First-principles data

| Formula | Space group | Method | Energy of formation [eV/atom] |
|---|---|---|---|
| nickel rhodium germanide (Ni<sub>12</sub>RhGe<sub>3</sub>) | P4/mmm | DFT-r2SCAN | -0.15 |